Calculated properties

| compound | symmetry | case | method | result |
|---|---|---|---|---|
| Ba2LaAg6 | P6/mmm | - | MACE-MPA-0 (machine-learned potential) | volume 28.6 Å³ per atom |
| tetragonal ordered Cd0.25Zn0.75S0.5Se0.5 | P-4m2, #115 | neutral cadmium self-interstitial, 32-atom cell, from the pure elements | GGA-PBEsol | formation energy 3.09 eV |